DFT results

crystal	system	functional	remark	d_min(Zn-Mo) [angstrom]	Bader charge of the Zn solute [e]	GB expansion along the plane normal, referenced to the clean GB [angstrom]
Zn at the Σ3 (111)[1-10] symmetric tilt grain boundary in bcc Mo	substituting for Mo, 5.82 solute atoms per nm²	r²SCAN	the solute changed the boundary's structure	2.41	-0.44	-0.22